compound  symmetry  case  method  remark  result
hexagonal Al₆CoGe₂  P6̄2c  -  r²SCAN  -  volume 15.8 Å³ per atom
hexagonal Fe₄GaN₂Zn  P6̄m2  -  PET-OMat-S (machine-learned potential)  doubtful: it relaxed to a cell whose proportions differ from the given one's by over 8%  volume 10.8 Å³ per atom
rhombohedral N₂SiZn  R3m  -  PBEsol+D3(BJ)  -  energy of formation -0.64 eV per atom
tetragonal CCoEr  P4₂/mmc  -1.6% strain applied along the [100] axis  HSE06  -  net moment 1.54 μB per atom